According to r²SCAN, the point defect $\mathrm{Pt_{Ag}}$ (site 4 of 7) in Ag$_{13}$Pd$_{3}$ (space group Amm2) (1 of 26 replaced) has an a of 8.147 Å, a b-axis lattice constant of 8.014 Å, a length of lattice vector c of 8.174 Å, an average nearest-neighbor distance at the 12-coordinate dopant site of 2.859 Å and a relative change in volume per atom of -0.423 %.

When bulk CeO2 (Fm-3m) is measured, the band gap is 3.19 eV. According to r2SCAN+SOC, a (111)-oriented cubic CeO$_{2}$ surface (12.5 Å thick layer) has a computed bandgap energy of 2.06 eV.

At the GGA-PBEsol level, MoNbTaW (space group F$\bar{4}$3m) shows a computed bandgap energy of 0.00 eV.

According to MACE-MPA-0 (machine-learned potential), MnRh$_{3}$Sc$_{2}$ (space group Cmmm) has a mean atomic volume of 15.7 Å³ per atom.

According to HSE, the (110) surface of RhPt2Al3 (space group P4/mmm) (4.1 Å film) has a N(E) within ~0.2 eV of E$_{F}$ of 0.424 states/eV per atom.

According to r²SCAN, the (100) surface of Ni2SeTe2 (space group P-1) (10.9 Å film) has an avg. NN distance r$_{NN}$ of 2.388 Å, a slab thickness between the outermost nuclei of 9.813 Å and a shortest interatomic distance d$_{min}$ of 2.301 Å.

According to HSE, Fe substituting for Ru in Y5Ru2O12 (space group C2/m) (1 in 4) (remark: doubtful: two programs disagree under PBEsol) has a net spin magnetization integrated over the cell of 12 Bohr magnetons and a maximum local spin moment of 3.408 Bohr magnetons.

According to HSE, S$_{4}$Sc$_{2}$Sr (space group Cmcm) has a computed bandgap energy of 1.86 eV.